Calculated properties

r2SCAN+rVV10 gives the Wulff shape of polar orthorhombic (Pca21) HfO2 (polar axis c, bare, built from the faces (001), (010), (011), (100), (101), (110), (111)) (remark: not checked against measurements) an area share of the (111) faces of 84 %, an area share of the (100) faces of 7 %, an area share of the (010) faces of 4 %, an area share of the (001) faces of 2 %, an area share of the (110) faces of 0.0 % and an area share of the (011) faces of 3 %.
r2SCAN+rVV10 gives the Wulff shape of polar orthorhombic (Pca21) ZrO2 (polar axis c, bare, built from the faces (001), (010), (011), (100), (101), (110), (111)) (remark: not checked against measurements) an area share of the (111) faces of 85 %, an area share of the (100) faces of 7 %, an area share of the (010) faces of 4 %, an area share of the (001) faces of 2 %, an area share of the (110) faces of 0.0 % and an area share of the (011) faces of 2 %.
r2SCAN+rVV10 gives the Wulff shape of polar orthorhombic (Pca21) Hf0.5Zr0.5O2 (polar axis c, with water at a chemical potential of -1.5 eV from a free molecule's energy at 0 K, built from the faces (001), (010), (011), (100), (101), (110), (111)) (remark: not checked against measurements) an area share of the (111) faces of 47 %, an area share of the (100) faces of 11 %, an area share of the (010) faces of 5 %, an area share of the (001) faces of 9 %, an area share of the (110) faces of 15 % and an area share of the (011) faces of 6 %.